- MgO (magnesia), (001) slab, t ≈ 8 Å, outermost Mg atoms replaced with Zn: LDA+U electron affinity 3.91 eV
- W2SSe3 (P3m1), Fe substituting for W (next to 6 Se), 25% Fe: TASK (remark: doubtful: the moment doesn't fit the electron count, so bands are partly filled on this k-mesh) net spin moment of the cell 2.222 μB, largest spin moment on one atom 2.635 μB